* WIr<sub>4</sub>Ag<sub>3</sub> [I4/mmm, No. 139]: hybrid DFT (HSE06) C<sub>33</sub> 259.0 GPa, C<sub>44</sub> 100.7 GPa, ν (Hill average) 0.338, longitudinal sound velocity v<sub>l</sub> (polycrystalline) 4.340 km s⁻¹, aggregate shear-wave velocity V<sub>S</sub> 2.148 km s⁻¹, Debye temperature (elastic) 289.0 K
* SnPbCd<sub>2</sub>Br<sub>4</sub>I<sub>4</sub> [P-1, No. 2], (100) biaxial strain, ε = +0.75%: B3LYP calculated smallest direct gap 3.587 eV
* Cs<sub>2</sub>Na<sub>2</sub>HfTe<sub>4</sub> [C222, No. 21]: AM05 electron band mass 1.10 m₀
* Li<sub>9</sub>BiSb<sub>2</sub> [Immm, No. 71], (001) biaxial strain, ε = -1.5%: evGW@r2SCAN calculated smallest direct gap 1.387 eV